RPBE-D3//r²SCAN+rVV10 predicts that AlHMe2 adsorbed on fluorinated monoclinic HfO2(-111), with 18.3 F per nm² (coverage 0.76 per nm², intact) (remark: not checked against measurements; counts from the monomer, though the vapour can be largely dimers; the surface is metastable, as it has a lower form; at best metastable, as a reacted form is lower in r2SCAN+rVV10; a bond of the surface opens) has a binding energy to the surface (negative if bound) of -1.36 eV.